{"formula": "Gd5Y11O24", "sg": "P1", "xc": "r²SCAN", "bulk modulus B [GPa]": 146}